{"compound": "Al3MoN6W2", "space_group": "P3m1, no. 156", "system": "In replacing Mo (In(Mo)), 1 in 4", "method": "PET-OMat-S (machine-learned potential)", "substitutional energy [eV]": 2.31}
{"compound": "Cs2Li3Br5", "space_group": "C2/m", "system": "Se substituting for Br (4-fold site), 1 in 15", "method": "DFT (PBEsol)", "substitutional energy [eV]": 2.79}
{"compound": "MnPt2Se6", "system": "P substituting for Se (next to 1 Mn and 2 Pt) in a sheet, 1 in 18", "method": "r2SCAN+rVV10", "substitutional energy [eV]": 1.21}
{"compound": "LiNbO3-type O3SnZn", "space_group": "R3c, no. 161", "system": "Sc replacing Sn (Sc(Sn)), 1 in 8", "method": "r2SCAN+D3(BJ)", "substitutional energy [eV]": -2.89}